[PBE+D3(BJ)] trigonal Te [P3121], +2% biaxial strain in the (0001) plane, other dimensions held: wavenumber of the lowest-lying optical phonon at the Brillouin zone centre (negative if imaginary) = 81.29 cm⁻¹
[DFT (PBE)] cubic SrTiO3 [No. 221], (001) biaxial strain, ε∥ = +1.5%, ε⊥ = 0: wavenumber of the lowest-lying optical phonon at the Brillouin zone centre (negative if imaginary) = -208.2 cm⁻¹, ⟨ε∞⟩ = 6.425; vs expt.: unstrained SrTiO3 (Pm-3m): electronic permittivity = 6.2 (square of refractive index)
[DFT (PBEsol)] L12 NbRu3, at 5 gigapascals: wavenumber of the lowest-lying optical phonon at the Brillouin zone centre (negative if imaginary) = 149.7 cm⁻¹
[EAM (force field)] CoCu2Al [P4mm] (remark: doubtful: it relaxed to a cell whose proportions differ from the given one's by over 8%): wavenumber of the lowest-lying optical phonon at the Brillouin zone centre (negative if imaginary) = 159.1 cm⁻¹
[PET-OMat-S (machine-learned potential)] HgCdSTe [R3m]: wavenumber of the lowest-lying optical phonon at the Brillouin zone centre (negative if imaginary) = 14.89 cm⁻¹
[DFT (PBEsol)] anti-Ruddlesden-Popper Ca4Sb2O, biaxial ε∥ = +0.8%, (001) plane: wavenumber of the lowest-lying optical phonon at the Brillouin zone centre (negative if imaginary) = 80.23 cm⁻¹
[SevenNet-0+D3(BJ) (machine-learned potential)] Bi3As5O12 [No. 1]: wavenumber of the lowest-lying optical phonon at the Brillouin zone centre (negative if imaginary) = 18.37 cm⁻¹
[GFN1-xTB (tight binding)] NiSi2 [Fm-3m], -3% uniaxial strain along [001]: wavenumber of the lowest-lying optical phonon at the Brillouin zone centre (negative if imaginary) = 161.7 cm⁻¹